Calculated properties

vacant O site at the 180° domain wall lying in the (010) plane of the polar o-phase (Pca2₁) of HfO₂, Pbca-like wall, tetragonal distortion reversed, polar layers in registry, charge state 0, defect at (0.25, 0.75, 0.25) in the nonpolar parent cell, 3-fold coordinated O site, one defect per 53 Å² of wall area | r2SCAN on r2SCAN+rVV10 geometries (remark: not checked against measurements) | binding energy to the wall (positive if they attract) 0.013 eV | size of its energy difference between the two domains 0.001 eV